Task: estimate the r²SCAN result for TaNbCo3Ag (R3m) (on the lattice of TaNbCo3Cu).
Answer: electronic DOS in a window of about ±0.2 eV centered on the Fermi energy 0.942 states/eV per atom

Task: estimate the r²SCAN result for Ca<sub>2</sub>BiSb<sub>2</sub> (No. 71) (-1.2% biaxial strain in the (100) plane).
Answer: electronic DOS in a window of about ±0.2 eV centered on the Fermi energy 0.380 states/eV per atom, E<sub>strain</sub> 1.861 meV/atom and avg. in-plane stress (+ = tension) -0.869 GPa

Task: estimate the optB88-vdW result for Ba<sub>2</sub>Sb (No. 139) (-1% uniaxial strain along [110]) (remark: doubtful).
Answer: electronic DOS in a window of about ±0.2 eV centered on the Fermi energy 0.616 states/eV per atom

Q: What does WC give for BaPtAl3 (I4mm) (on the lattice of BaPtSi3)?
A: The electronic DOS in a window of about ±0.2 eV centered on the Fermi energy is 0.605 states/eV per atom.

Q: What does r²SCAN give for ZrNbAs (I4/mmm) (-0.8% biaxial strain in the (001) plane)?
A: The electronic DOS in a window of about ±0.2 eV centered on the Fermi energy is 0.511 states/eV per atom and the avg. in-plane stress (+ = tension) is -2.474 GPa.

Task: estimate the HSE06 result for Ti<sub>2</sub>MoAl<sub>3</sub> (No. 65).
Answer: electronic DOS in a window of about ±0.2 eV centered on the Fermi energy 0.545 states/eV per atom

Task: estimate the SCAN+rVV10 result for Li<sub>5</sub>Cd<sub>4</sub> (No. 164) (on the lattice of Li5In4).
Answer: electronic DOS in a window of about ±0.2 eV centered on the Fermi energy 0.361 states/eV per atom

Task: estimate the HISS result for ZrTa<sub>3</sub>Nb<sub>4</sub> (No. 123).
Answer: electronic DOS in a window of about ±0.2 eV centered on the Fermi energy 1.200 states/eV per atom